trigonal Ca₂AsH (P-3m1) by PBE -> magnetic moment 0.00 Bohr magnetons per atom
ThCr2Si2-type PrCo₂Si₂ by PBE (remark: 4f moments left out) -> magnetic moment 0.00 Bohr magnetons per atom